Simulation summary

* indium interstitial close to the amorphous HfO2/amorphous InGaZn4O7 interface, 0.4 Å inside a-HfO2 from interface 1, O coordination number 4 (q = +3) and 3 (q = +1): hybrid DFT (HSE06) (remark: one site in one model; one charge is only metastable; includes a wider rearrangement of the stack; the defect moves or rebonds away from this site; not converged with the cell's size; its depth differs with its charge; this method missed its lab check; includes rebonding) ε_vert(+2→+3) − E_VBM(a-InGaZn4O7) 1.58 eV, lattice relaxation energy following the vertical +2 → +3 transition 2.35 eV, configuration coordinate displacement ΔQ for the +3/+2 transition 71.9 amu^½ Å